Q: What does AM05 give for SnGe$_4$C (Cm, #8)?
A: The electronic density of states near the Fermi level (within about 0.4 eV) is 0.132 states/eV per atom.

Task: estimate the HSE06@PBE result for a (001)-oriented slab of zirconia (~8 Å thick, outermost Zr replaced by Sn).
Answer: electron affinity (EA) 4.14 eV

Q: What does r2SCAN+D3(BJ) give for a two-dimensional structure of palladium thiophosphate (P$\bar{3}$m1, #164) (1-layer)?
A: The electron affinity (EA) is 4.62 eV.

Q: What does r²SCAN give for PtCuTe$_2$ (P4/mmm, #123)?
A: The lattice parameter a is 3.905 Å, the lattice parameter c is 5.507 Å, the density ρ is 10.16 g/cm³, the mean NN distance is 2.753 Å and the mean interatomic distance between tellurium and its 6 nearest neighbouring atoms is 2.758 Å.

Q: What does MACE-MPA-0 (machine-learned potential) give for a neutral Mo vacancy defect (Vac$_\text{Mo}$) in TiMoN$_2$ (P6$_3$/mmc, #194) (relative to the pure elements, supercell of 32 atoms)?
A: The energy of formation is 1.66 eV.

Q: What does DFT-LDA give for ZrTiSe$_3$Te (Pm, #6)?
A: The electronic density of states near the Fermi level (within about 0.2 eV) is 0.301 states/eV per atom.

Q: What does r2SCAN+D3(BJ) give for a sheet of SnSiS2Se2 (Pm) (2 layers) (remark: doubtful)?
A: The IP is 5.77 eV.

Task: estimate the GGA-PBEsol result for the (10$\bar{1}$0) rhombohedral nickel carbide surface (slab thickness = 5.2 Å).
Answer: workfunction 4.95 eV